Simulation summary

PET-OMat-S (machine-learned potential) run on RuY2Ca (P4/mmm, no. 123) finished: shear modulus (VRH average) = 21.64 GPa, Hill Young's modulus E_H = 55.39 GPa, C11 = 112.8 GPa, C12 = 15.11 GPa, C13 = 24.10 GPa, C33 = 48.79 GPa
MACE-MPA-0 (machine-learned potential) run on GaIn5N5As (P3m1, no. 156) finished: shear modulus (VRH average) = 31.48 GPa, Hill Young's modulus E_H = 85.17 GPa, C11 = 136.6 GPa, C12 = 60.97 GPa, C13 = 77.01 GPa, C33 = 178.3 GPa
PBEsol run on Al2InB2N5 (Imm2, no. 44) finished: shear modulus (VRH average) = 131.2 GPa, Hill Young's modulus E_H = 330.9 GPa, Poisson's ratio from the Hill-averaged bulk and shear moduli = 0.261, aggregate compressional wave velocity V_P = 9.274 km/s, polycrystalline transverse sound velocity = 5.276 km/s
PET-OMAD-S (machine-learned potential) run on B3PAsSb (P3m1, no. 156) finished: shear modulus (VRH average) = 96.46 GPa, Hill Young's modulus E_H = 231.9 GPa, C11 = 267.9 GPa, C12 = 65.70 GPa, C13 = 50.92 GPa, C33 = 297.3 GPa
PBEsol run on VSrF6 (R-3m, no. 166) finished: shear modulus (VRH average) = 13.88 GPa, Hill Young's modulus E_H = 38.83 GPa, C11 = 85.32 GPa, C12 = 63.77 GPa, C13 = 38.43 GPa, C33 = 121.9 GPa
PET-OMat-S+D3(BJ) (machine-learned potential) run on TlSiS3 (P-31m, no. 162) finished: shear modulus (VRH average) = 12.85 GPa, Hill Young's modulus E_H = 32.87 GPa, C11 = 86.47 GPa, C12 = 30.97 GPa, C13 = 9.27 GPa, C33 = 18.85 GPa
LDA run on Ga2AlBSb4 (P-42m) finished: shear modulus (VRH average) = 38.13 GPa, Hill Young's modulus E_H = 95.73 GPa, C11 = 104.3 GPa, C12 = 46.93 GPa, C13 = 46.82 GPa, C33 = 97.68 GPa
MACE-MPA-0 (machine-learned potential) run on Cd2Mg2NaP3 (R-3m, no. 166) finished: shear modulus (VRH average) = 20.46 GPa, Hill Young's modulus E_H = 53.47 GPa, C11 = 95.12 GPa, C12 = 50.57 GPa, C13 = 20.44 GPa, C33 = 62.44 GPa
MACE-MPA-0 (machine-learned potential) run on CdTa2O6 (cadmium metatantalate) (Imm2, no. 44) finished: shear modulus (VRH average) = 79.23 GPa, Hill Young's modulus E_H = 205.1 GPa, Poisson's ratio from the Hill-averaged bulk and shear moduli = 0.294, aggregate compressional wave velocity V_P = 5.854 km/s, polycrystalline transverse sound velocity = 3.161 km/s, Debye temperature (elastic) = 443.7 K
PET-MAD-S 1.6 (machine-learned potential) run on ZnCdCl4 (P2221) finished: shear modulus (VRH average) = 3.50 GPa, Hill Young's modulus E_H = 9.30 GPa, Poisson's ratio from the Hill-averaged bulk and shear moduli = 0.329, aggregate compressional wave velocity V_P = 2.078 km/s, polycrystalline transverse sound velocity = 1.049 km/s, Debye temperature (elastic) = 115.5 K
PBEsol run on In7As3Sb4 (R3m, no. 160) finished: shear modulus (VRH average) = 21.75 GPa, Hill Young's modulus E_H = 56.55 GPa, C11 = 79.61 GPa, C12 = 33.18 GPa, C13 = 27.80 GPa, C33 = 86.95 GPa
SevenNet-l3i5 (machine-learned potential) run on NaBiTi2O6 (bismuth sodium titanate) (Pmm2, no. 25) finished: shear modulus (VRH average) = 28.59 GPa, Hill Young's modulus E_H = 74.18 GPa, Poisson's ratio from the Hill-averaged bulk and shear moduli = 0.297, aggregate compressional wave velocity V_P = 4.325 km/s, polycrystalline transverse sound velocity = 2.324 km/s, Debye temperature (elastic) = 326.1 K